Calculated properties

p(2×2) buckled-dimer model of the bare Si0.5Ge0.5(100) surface, recoil ejection of Ge from the surface, kick along the outward normal to the Ge atom, which has 2 Ge-Ge and 1 Ge-Si bonds to the surface and is outermost, 1.22 nm² cell at 0 K, one trajectory after a recoil of 7.518 eV by r²SCAN molecular dynamics -> sphere-integrated magnetic moment on the Ge after 131.34 fs 0.66 μB, sphere-integrated magnetic moment on the Ge after 171.09 fs 0.72 μB